{"compound": "WTiO4", "space_group": "Cmmm", "system": "+1.2% shear strain between [100] and [001]", "method": "PBE", "density of states within about 0.2 eV of the Fermi level [states/eV per atom]": 0.624, "energy relative to the unstrained cell [meV/atom]": 0.618, "shear stress [GPa]": 1.476}
{"compound": "PbSnSbCl", "space_group": "Amm2", "method": "rev-vdW-DF2", "density of states within about 0.2 eV of the Fermi level [states/eV per atom]": 0.341, "mean Fermi velocity [10⁵ m/s]": 6.781}
{"compound": "Ca2CuO2Cl2", "space_group": "I4/mmm", "method": "PBEsol", "density of states within about 0.2 eV of the Fermi level [states/eV per atom]": 0.122}
{"compound": "CoRhAs", "space_group": "P-62m", "system": "under an applied pressure of 2 GPa", "method": "r2SCAN", "density of states within about 0.2 eV of the Fermi level [states/eV per atom]": 0.596, "spin polarisation near the Fermi level [%]": -53.80, "largest spin moment on one atom [μB]": 1.495}
{"compound": "CuPt-ordered Ga2AsSb", "space_group": "R3m", "system": "-2.25% biaxial strain parallel to (0001), zero out-of-plane strain", "method": "r2SCAN+D3(BJ)", "density of states within about 0.2 eV of the Fermi level [states/eV per atom]": 0.008}
{"compound": "ReMnPt4Ga2", "space_group": "R-3m", "method": "r2SCAN", "density of states within about 0.2 eV of the Fermi level [states/eV per atom]": 0.453, "spin polarisation near the Fermi level [%]": -0.71, "largest spin moment on one atom [μB]": 3.983}
{"compound": "TiVMnFe", "space_group": "P4mm", "system": "under an applied pressure of 5 GPa", "method": "LDA", "remark": "doubtful: the average over energy may be far from the value at the Fermi level itself, and can even change the other way", "density of states within about 0.2 eV of the Fermi level [states/eV per atom]": 0.304}
{"compound": "Mn3CuZn4", "space_group": "Cmmm", "method": "PBEsol", "density of states within about 0.2 eV of the Fermi level [states/eV per atom]": 0.657, "spin polarisation near the Fermi level [%]": -50.73, "largest spin moment on one atom [μB]": 2.808}
{"compound": "HgTiNSb", "space_group": "P3m1", "system": "under an applied pressure of 4 GPa", "method": "r2SCAN", "remark": "doubtful", "density of states within about 0.2 eV of the Fermi level [states/eV per atom]": 0.090}
{"compound": "FeCo9", "space_group": "Amm2", "method": "LDA", "density of states within about 0.2 eV of the Fermi level [states/eV per atom]": 1.053, "spin polarisation near the Fermi level [%]": -50.16, "largest spin moment on one atom [μB]": 2.296}
{"compound": "NbSeTe", "system": "sheet", "method": "PBEsol", "density of states within about 0.2 eV of the Fermi level [states/eV per atom]": 0.695}
{"compound": "ZrNbF6", "space_group": "Fm-3m", "system": "(111) in-plane biaxial strain of -1%", "method": "PW91", "density of states within about 0.2 eV of the Fermi level [states/eV per atom]": 1.059, "energy relative to the unstrained cell [meV/atom]": 0.074, "mean in-plane stress, positive in tension [GPa]": -0.202}
{"compound": "WBiF", "space_group": "P-6m2", "system": "at 1 GPa", "method": "rev-vdW-DF2", "density of states within about 0.2 eV of the Fermi level [states/eV per atom]": 1.150}
{"compound": "RuCu4", "space_group": "R-3m", "method": "MS2", "density of states within about 0.2 eV of the Fermi level [states/eV per atom]": 0.617}
{"compound": "MnCoSn2", "space_group": "Fm-3m", "method": "WC", "remark": "not the ground state", "density of states within about 0.2 eV of the Fermi level [states/eV per atom]": 1.494, "mean Fermi velocity [10⁵ m/s]": 2.170, "spin polarisation near the Fermi level [%]": -54.56, "largest spin moment on one atom [μB]": 2.469}
{"compound": "rock-salt TmSb", "method": "r2SCAN", "remark": "doubtful", "density of states within about 0.2 eV of the Fermi level [states/eV per atom]": 2.573, "mean Fermi velocity [10⁵ m/s]": 1.293}